Crystal & System & Theory & Remark & Result \\
\hline
initially clean W(110) with 1.2 O atoms added per nm² & recoil ejection of WO from the surface, kick along the outward normal to the group WO as a whole with ligands that it shared with its neighbours, which has 10 W-W and 2 O-W bonds to the surface and whose W lies 1.16 Å below the highest atom, 0.85 nm² cell at 0 K, one trajectory after a recoil of 11.56 eV, the departing fragment being the kicked atoms with any ligands that hung on them, less any that have broken away & r2SCAN molecular dynamics & - & vertical rise of the escaping fragment at 16.13 fs 0.52 Å; vertical rise of the escaping fragment at 33.46 fs 1.03 Å; vertical rise of the escaping fragment at 54.46 fs 1.55 Å; vertical rise of the escaping fragment at 78.46 fs 2.05 Å; vertical rise of the escaping fragment at 105.46 fs 2.55 Å; vertical rise of the escaping fragment at 138.46 fs 3.00 Å \\
initially bare monoclinic HfO2(-111), then modified (O replaced by 2 F: 10.7 per nm²) & recoil ejection of HfF5 from the surface, kick along the outward normal to the group HfF5 as a whole with ligands that it shared with its neighbours, which has 2 Hf-F and 3 F-Hf bonds to the surface and whose Hf lies 1.89 Å below the highest atom, 1.31 nm² cell at 0 K, one trajectory after a recoil of 8.789 eV, the departing fragment being the kicked atoms with any ligands that hung on them, less any that have broken away & r2SCAN molecular dynamics & may be off, as the trajectory didn't conserve energy well & vertical rise of the escaping fragment at 318 fs 3.51 Å; vertical rise of the escaping fragment at 383.99 fs 4.25 Å; vertical rise of the escaping fragment at 416.76 fs 4.52 Å \\
α-Al$_{2}$O$_{3}$ (0001) surface after substituting 2 Cl for O at 2.9 per square nanometre, starting from the bare surface & recoil ejection of AlCl from the surface, kick along the outward normal to the group fragment of 1 Al and 1 Cl as a whole, which has 2 Al-O and 2 Al-Cl bonds to the surface and whose Al lies 1.64 Å below the highest atom, 1.37 nm² cell at 0 K, one trajectory after a recoil of 9.496 eV, the departing fragment being the kicked atoms with any ligands that hung on them, less any that have broken away & r2SCAN molecular dynamics & may be off, as the trajectory didn't conserve energy well & vertical rise of the escaping fragment at 104.2 fs 3.53 Å; vertical rise of the escaping fragment at 127.23 fs 4.06 Å; vertical rise of the escaping fragment at 149.17 fs 4.53 Å \\
pristine Si(100) in the p(2×2) buckled-dimer reconstruction after an uptake of 6.8 HCl nm⁻² & recoil ejection of Cl from the surface, kick along the outward normal to the Cl atom, which has 1 Cl-Si bond to the surface and is outermost, 1.18 nm² cell at 0 K, one trajectory after a recoil of 4.811 eV, the departing fragment being the kicked atoms with any ligands that hung on them, less any that have broken away & r2SCAN molecular dynamics & - & vertical rise of the escaping fragment at 10.19 fs 0.51 Å; vertical rise of the escaping fragment at 22.07 fs 1.04 Å; vertical rise of the escaping fragment at 35.23 fs 1.52 Å; vertical rise of the escaping fragment at 57.23 fs 2.03 Å; vertical rise of the escaping fragment at 116.63 fs 2.51 Å; vertical rise of the escaping fragment at 233.23 fs 3.01 Å \\